Calculated properties

Compound  Symmetry  Case  Theory  Result  experimental value
kesterite copper zinc germanium sulfide  -  temperature: 300  r²SCAN  phonon thermal conductivity κph in the direction where it is highest, from the Boltzmann equation with r2SCAN at 300 K 8.25 W m-1 K-1; isotopically pure average lattice thermal conductivity at 300 K (r2SCAN, BTE) 8.32 W m-1 K-1; τ_4ph⁻¹/τ_tot⁻¹ for heat-carrying modes (r2SCAN-BTE, T = 300 K) 12.1 %; phonon MFP at 50% of cumulative κL at 300 K from the Boltzmann transport equation with r2SCAN 155.1 nm; phononic thermal conductivity κph parallel to the crystallographic a axis at 300 K from the BTE at the r2SCAN level 8.24 W m-1 K-1; phonon thermal conductivity along b at 300 K from r²SCAN Boltzmann transport calculations 8.24 W m-1 K-1  -
rhombohedral Ga6 Mo1 O12  R-3, rhombohedral  -  r²SCAN  phonon thermal conductivity κph in the direction where it is highest, from the Boltzmann equation with r2SCAN at 300 K 2.98 W m-1 K-1  -
triclinic Cu2 Se3 Sn1 Te1 Zn1  P1, triclinic  temperature: 300  r²SCAN  phonon thermal conductivity κph in the direction where it is highest, from the Boltzmann equation with r2SCAN at 300 K 6.37 W m-1 K-1; isotopically pure average lattice thermal conductivity at 300 K (r2SCAN, BTE) 6.11 W m-1 K-1; 4-phonon to total scattering rate ratio τ_4ph⁻¹/τ_tot⁻¹ for heat-carrying modes at 300 K (r2SCAN) 13.2 %; phonon MFP at 50% of cumulative κL at 300 K from the Boltzmann transport equation with r2SCAN 142.2 nm; phononic thermal conductivity κph parallel to the crystallographic a axis at 300 K from the BTE at the r2SCAN level 6.07 W m-1 K-1; phonon thermal conductivity along b at 300 K from r²SCAN Boltzmann transport calculations 5.94 W m-1 K-1  -
triclinic As1 Se1 Si1  P-1, triclinic  -  r2SCAN+rVV10  phonon thermal conductivity κph in the direction where it is highest, from the Boltzmann equation with r2SCAN at 300 K 13.28 W m-1 K-1  -
monoclinic lanthanum beryllate  C2/c, monoclinic  -  r²SCAN  phonon thermal conductivity κph in the direction where it is highest, from the Boltzmann equation with r2SCAN at 300 K 2.88 W m-1 K-1  -
tetragonal Cu1 In1 Mg2 Se4  I-42m, tetragonal  temperature: 300  r2SCAN+rVV10  phonon thermal conductivity κph in the direction where it is highest, from the Boltzmann equation with r2SCAN at 300 K 7.01 W m-1 K-1; isotopically pure average lattice thermal conductivity at 300 K (r2SCAN, BTE) 6.70 W m-1 K-1; τ_4ph⁻¹/τ_tot⁻¹ for heat-carrying modes (r2SCAN-BTE, T = 300 K) 21.3 %; phonon MFP at 50% of cumulative κL at 300 K from the Boltzmann transport equation with r2SCAN 93.4 nm; phononic thermal conductivity κph parallel to the crystallographic a axis at 300 K from the BTE at the r2SCAN level 7.01 W m-1 K-1; phonon thermal conductivity along b at 300 K from r²SCAN Boltzmann transport calculations 7.01 W m-1 K-1  -
tetragonal Ag1 Al1 Mg2 Te4  I-42m, tetragonal  -  r2SCAN+rVV10  phonon thermal conductivity κph in the direction where it is highest, from the Boltzmann equation with r2SCAN at 300 K 2.72 W m-1 K-1  -
monoclinic beryllium diphosphide  C2/c, monoclinic  -  r2SCAN+rVV10  phonon thermal conductivity κph in the direction where it is highest, from the Boltzmann equation with r2SCAN at 300 K 94.08 W m-1 K-1  -
trigonal N2 Sr1 Zn2  P-3m1, trigonal  temperature: 300, grain: 1  r²SCAN  phonon thermal conductivity κph in the direction where it is highest, from the Boltzmann equation with r2SCAN at 300 K 8.92 W m-1 K-1; isotopically pure average lattice thermal conductivity at 300 K (r2SCAN, BTE) 8.80 W m-1 K-1; τ_4ph⁻¹/τ_tot⁻¹ for heat-carrying modes (r2SCAN-BTE, T = 300 K) 7.4 %; phonon MFP at 50% of cumulative κL at 300 K from the Boltzmann transport equation with r2SCAN 30.8 nm; phononic thermal conductivity κph parallel to the crystallographic a axis at 300 K from the BTE at the r2SCAN level 8.43 W m-1 K-1; phonon thermal conductivity along b at 300 K from r²SCAN Boltzmann transport calculations 8.43 W m-1 K-1  -
cubic zinc telluride  -  temperature: 300  r2SCAN+rVV10  phonon thermal conductivity κph in the direction where it is highest, from the Boltzmann equation with r2SCAN at 300 K 20.56 W m-1 K-1; isotopically pure average lattice thermal conductivity at 300 K (r2SCAN, BTE) 21.50 W m-1 K-1; τ_4ph⁻¹/τ_tot⁻¹ for heat-carrying modes (r2SCAN-BTE, T = 300 K) 27.0 %; phonon MFP at 50% of cumulative κL at 300 K from the Boltzmann transport equation with r2SCAN 457.7 nm; phononic thermal conductivity κph parallel to the crystallographic a axis at 300 K from the BTE at the r2SCAN level 20.56 W m-1 K-1; phonon thermal conductivity along b at 300 K from r²SCAN Boltzmann transport calculations 20.56 W m-1 K-1  thermal conductivity = 0.18 W/(cm K) (300 K, lattice part)
tetragonal Al1 Ga1 Te4 Zn1  I-4, tetragonal  -  r²SCAN  phonon thermal conductivity κph in the direction where it is highest, from the Boltzmann equation with r2SCAN at 300 K 6.72 W m-1 K-1; κL/κL,bulk for a grain size of 50 nm (r2SCAN, 300 K) 37.7 %  -
gamma-lithium metaborate  -  -  r2SCAN+rVV10  phonon thermal conductivity κph in the direction where it is highest, from the Boltzmann equation with r2SCAN at 300 K 39.54 W m-1 K-1  -